DFT results

orthorhombic Ru3B (Cmcm, No. 63), (110) facet, slab thickness = 5.3 Å | r2SCAN meta-GGA | surface energy: 3.49 J/m²
Ta3In2Se6 (C2), neutral In vacancy, 33-atom cell, from the pure elements | DFT (PBEsol) | ΔE_f: 0.06 eV
rhombohedral BaCaF2 (R-3m, No. 166), (10-10) facet, slab thickness = 6.3 Å | r2SCAN meta-GGA | avg. NN distance r_NN: 2.270 Å | vertical distance between the film's topmost and bottommost nuclei: 5.487 Å | minimum nearest-neighbour distance: 2.074 Å
β2-Na2ThF6, (10-10) facet, slab thickness = 10.4 Å | r2SCAN meta-GGA | surface energy: 0.32 J/m²
monoclinic Mg3ZnW4N8 (C2/m, No. 12) | PET-OMAD-S (machine-learned potential) | v_t (polycrystal): 4.018 km s⁻¹ | Debye temperature from elastic constants: 621.5 K
monoclinic TlIn4I5 (C2/m, No. 12) | HSE06 hybrid DFT | calculated widest DOS gap near the Fermi level E_F: 1.524 eV | calculated energy gap between occupied and unoccupied states: 1.524 eV
Y2Ag2ZrTiS8 (C2/m) | r2SCAN meta-GGA | ΔE_f: -1.61 eV atom⁻¹
tetragonal WRu3Si2 (P4/mmm, No. 123), (101) facet, slab thickness = 11.0 Å | HSE06 hybrid DFT | work function: 4.32 eV